According to ΔSCF with r²SCAN, hBN with C on B(0,0) B(1,1) B(2,1) N(0,0) N(1,0) N(2,0) at (+2, 0)% strain has an E_triplet − EGS of 2.13 eV.